Crystal, Space group, System, Method, Remark, Result
Hg2MgSTe2, Imm2, -, DFT-LDA, "doubtful: the pseudopotential, basis or grid may have caused an error", lowest q = 0 optical phonon frequency ν_opt (minus sign if imaginary) 10.04 cm^-1
SiSn, Cm, -1% biaxial strain in the (100) plane, DFT (PBEsol), -, cell volume per atom 26.4 Å³ per atom
Ga2AlN3, "Imm2, no. 44", -, DFT-LDA, -, electron effective mass m* 0.22 m_e
Pb2HfTiO6, P4/mmm, -, DFT (PBEsol), -, cell volume per atom 13.0 Å³ per atom
Hf3ZrSe8, "C2/m, no. 12", -, PBE+D3(BJ), -, cell volume per atom 24.2 Å³ per atom
cerium(III) vanadate (CeVO4), "I4_1/amd, no. 141", +1.6% biaxial strain in the (100) plane, SevenNet-l3i5 (machine-learned potential), -, total energy per atom referenced to zero strain 5.369 meV/atom; mean in-plane stress (negative in compression) 3.577 GPa
m-lanthanum orthoniobate, -, +3% biaxial strain in the (001) plane, CHGNet 0.3.0 (machine-learned potential), -, total energy per atom referenced to zero strain 3.581 meV/atom; mean in-plane stress (negative in compression) 0.650 GPa
HfZr3S8, -, 2D form, HSE06 hybrid DFT, -, EA 5.03 eV